Calculated properties

| compound | space group | case | method | volume [Å³/atom] |
|---|---|---|---|---|
| ordered Ge₂.₅Si₀.₅N₄ | R3̄m | (0001) plane strained biaxially by -2.4% | PET-OMat-S (machine-learned potential) | 9 |
| NaFeAs | P4/nmm | - | PET-OMat-S (machine-learned potential) | 18 |